Crystal; Space group; Functional; Result
palmierite-type Ba3Nb2O8; -; r2SCAN0; calculated electronic band gap 7.31 eV
Mn5Ge3; P63/mcm; r²SCAN; ΔHf -0.19 eV atom⁻¹
MgHg2Te3; #9; Boltzmann equation in r2SCAN+rVV10; "ratio of maximum to minimum directional lattice thermal conductivity at 300 K from the Boltzmann transport equation with the r2SCAN functional 1.25; lattice thermal conductivity along the least conductive direction at 300 K (dispersion-corrected r2SCAN) 0.402 W/(m·K); average frequency-normalised phonon linewidth at 300 K (Boltzmann transport, r2SCAN) 7.57 %; lattice thermal conductivity (κxx + κyy + κzz)/3 at 300 K (r2SCAN, BTE) 0.44 W/(m·K)"
Mg2Pd3In3; #166; r2SCAN, for the best-conducting or the mean polarisation; lowest plasmon energy for the electric field along the most conductive direction or averaged over directions 12.27 eV